tetragonal SrTiPd₂Al [I4̄m2]; MACE-MPA-0 (machine-learned potential) (remark: without LO-TO splitting); highest zone-center phonon: 256 cm⁻¹
tetragonal CaZnSi₂N₄ [I4̄]; PET-OMAD-S+D3(BJ) (machine-learned potential) (remark: without LO-TO splitting); highest zone-center phonon: 895 cm⁻¹
cubic Nb₆RhAu [Pm3̄]; SevenNet-l3i5 (machine-learned potential) (remark: without LO-TO splitting); highest zone-center phonon: 244 cm⁻¹
cubic PdCuZnAl [F4̄3m]; HSE06 (remark: without LO-TO splitting); highest zone-center phonon: 257 cm⁻¹
Al3BP4 [R3m]; PET-MAD-S 1.6 (machine-learned potential) (remark: without LO-TO splitting); highest zone-center phonon: 705 cm⁻¹
tetragonal ordered Ta₀.₅Nb₀.₅Co₃Al₂ [I4/mmm], -0.75% biaxial strain in the (001) plane; MACE-MPA-0 (machine-learned potential) (remark: without LO-TO splitting); highest zone-center phonon: 374 cm⁻¹
W3VC2N2 [R-3m]; PET-OMat-S (machine-learned potential) (remark: without LO-TO splitting); highest zone-center phonon: 671 cm⁻¹
orthorhombic MnIr₂ [Cmmm]; PBEsol (remark: without LO-TO splitting); highest zone-center phonon: 227 cm⁻¹
monoclinic La₆As₂SbBi₃ [C2/m]; r2SCAN (remark: without LO-TO splitting); highest zone-center phonon: 149 cm⁻¹
tetragonal SrMgAg₅ [I4̄m2]; r2SCAN (remark: without LO-TO splitting); highest zone-center phonon: 256 cm⁻¹
rhombohedral BaSrNBr [R3m]; r2SCAN (remark: without LO-TO splitting); highest zone-center phonon: 376 cm⁻¹
PdNiTe4 [P2/m], +4.5% shear strain between [001] and [010]; r2SCAN+D3(BJ) (remark: without LO-TO splitting); highest zone-center phonon: 217 cm⁻¹
NbWV4 [F-43m], on the lattice of MnWV4; HSE06 (remark: without LO-TO splitting); highest zone-center phonon: 434 cm⁻¹
trigonal Sb₂GaN₂As [P3m1]; r2SCAN (remark: without LO-TO splitting); highest zone-center phonon: 529 cm⁻¹
rhombohedral ordered Cd₀.₅Zn₁.₅GeO₄ [R3̄m]; PET-OMAD-S (machine-learned potential) (remark: without LO-TO splitting); highest zone-center phonon: 715 cm⁻¹
monoclinic BSCl [P2₁/m]; LDA (remark: without LO-TO splitting); highest zone-center phonon: 932 cm⁻¹
tetragonal RhNiZn₂ [P4/mmm]; HSE06 (remark: without LO-TO splitting); highest zone-center phonon: 268 cm⁻¹
LaRu2Si2N [I4/mmm]; PBEsol (remark: without LO-TO splitting); highest zone-center phonon: 983 cm⁻¹
thortveitite-type manganese pyroarsenate; PBEsol (remark: not the ground state; without LO-TO splitting); highest zone-center phonon: 901 cm⁻¹
trigonal ordered Ga₀.₇₅Al₀.₂₅As₀.₂₅Sb₀.₇₅ [P3m1], -2% uniaxial strain along [11-20]; PBEsol (remark: without LO-TO splitting); highest zone-center phonon: 328 cm⁻¹
Ga3AlSb4 [Amm2]; LDA (remark: without LO-TO splitting); highest zone-center phonon: 329 cm⁻¹
Mg3Cu2Sn [P4/mmm]; PBEsol (remark: without LO-TO splitting); highest zone-center phonon: 270 cm⁻¹
hexagonal Ta₄Mo₃ [P6/mmm]; SevenNet-l3i5 (machine-learned potential) (remark: without LO-TO splitting); highest zone-center phonon: 267 cm⁻¹
monoclinic ordered CuGaSe₀.₅Te₁.₅ [C2]; PET-OMat-S (machine-learned potential) (remark: without LO-TO splitting); highest zone-center phonon: 207 cm⁻¹